Simulation summary

Formula  Space group  System  measured  Method  Result
AgCd2InS4  Cm  -  -  HSE06+D3  calculated smallest valence-to-conduction band separation at the same k-point 1.33 eV; calculated E_g (with SOC) 1.32 eV; D_calc 4.95 g/cm³; signed distance to the hull of all other phases (positive above) 26 meV per atom
CdInAsTe  R3m  -  -  HSE  calculated smallest valence-to-conduction band separation at the same k-point 0.32 eV; calculated E_g (with SOC) 0.07 eV
Na2CaSi4  R-3m  -  -  r²SCAN  ΔE_f -0.18 eV atom⁻¹
rutile TiO2  -  -  mean surface energy 2.2 J/m² (rutile, calorimetry)  r²SCAN  degree of elongation of the equilibrium particle shape 1.61; flatness of the equilibrium crystal habit 1; largest {hkl} Wulff area fraction 46 %; average surface energy of the equilibrium crystal shape 0.976 J/m²; nanoparticle formation energy (size 5 nm) -3.229 eV atom⁻¹; sphericity (Wulff construction) 0.91
LuYO2(O2)  Cm  (11-1) surface  -  band alignment in G0W0 (on r2SCAN's bands)  E_vac − E_VBM (G0W0, lowest-energy surface) 7.18 eV; G0W0 electron affinity of the most stable surface 0.80 eV
Mg(ClO4)2  P21/c  -  -  HSE  calculated smallest valence-to-conduction band separation at the same k-point 8.01 eV
AlB2-type ZrB2  -  (10-11) facet  -  RPBE  energy of hydrogen adsorption with the revised Perdew–Burke–Ernzerhof (RPBE) functional -0.96 eV
Ba3Cu4Sb4  Immm  -  -  r²SCAN  ΔE_f -0.59 eV atom⁻¹
CuMnInSe3  C2221  -  -  r2SCAN+rVV10  net spin moment 0.00 Bohr magnetons per atom
Mg15Sn  P-6m2  -  -  r²SCAN  net spin moment 0.00 Bohr magnetons per atom
MgGa2As2  R-3m  -  -  r²SCAN  lowest E_f (antisite pair) 1.30 eV
ZrGe2O6  P42/mnm  -  -  r²SCAN  D_calc 5.85 g/cm³; signed distance to the hull of all other phases (positive above) 124 meV per atom; cohesive energy per atom 5.74 eV atom⁻¹
ordered CdTe0.25S0.75  I-42m  -  -  r²SCAN  ΔE_f -0.73 eV atom⁻¹
Y2Si3O9  P63/mcm  -  -  r²SCAN  static dielectric constant 7.8
Na2ZnPtO4  P2/c  -  -  HSE  calculated smallest valence-to-conduction band separation at the same k-point 3.75 eV; calculated E_g (with SOC) 3.72 eV; D_calc 7.01 g/cm³; signed distance to the hull of all other phases (positive above) -1 meV per atom
Nb3Cr3C  Fd-3m  compare: mixture  -  LDA  V_0 (LDA) 13.03 A^3/atom; energy of formation ΔE_f (DFT-LDA) -0.205 eV atom⁻¹